[r2SCAN on HSE06 geometries] m-HfO2, interstitial Co, charge +3, spin 1, about Ci symmetry, nucleus: O with 3 Hf at 2.07 to 2.08 Å, 3.64 Å from the atom with the most spin, mean of 2 alike (remark: in a test radical the isotropic part was over 25% off the all-electron value): ¹⁷O isotropic hyperfine coupling constant = -1.03 MHz, ¹⁷O anisotropic hfi parameter (A∥ − a)/2 = -0.96 MHz